First-principles data

F$_\text{O}$–Zr$_\text{Hf}$ in o-HfO$_{2}$ (Pca2$_{1}$, orthorhombic) was studied in PBE0, where its E$_{bind}$ for (F$_\text{O}$–Zr$_\text{Hf}$)$^{1+}$ formed from F$_\text{O}^{1+}$ + Zr$_\text{Hf}^{0}$ (energy cost of separating the pair) equals 0.00 eV and its E$_{bind}$ for (F$_\text{O}$–Zr$_\text{Hf}$)$^{0}$ formed from F$_\text{O}^{0}$ + Zr$_\text{Hf}^{0}$ (energy cost of separating the pair) equals 0.34 eV.
Hf$_\text{In}$–Vac$_\text{In}$ in bixbyite In$_{2}$O$_{3}$ was studied in r2SCAN, where its E$_{bind}$ for (Hf$_\text{In}$–Vac$_\text{In}$)$^{2-}$ formed from Hf$_\text{In}^{1+}$ + Vac$_\text{In}^{3-}$ (energy cost of separating the pair) equals 1.52 eV.